DFT results

r²SCAN run on sodium magnesium nickel oxide Na3MgNi4O8 [P2/m] (remark: the magnetic order is undecided) finished: net magnetization = 0.19 μ_B/atom
r²SCAN run on Na5AuSb2 [P63/mmc] finished: net magnetization = 0.00 μ_B/atom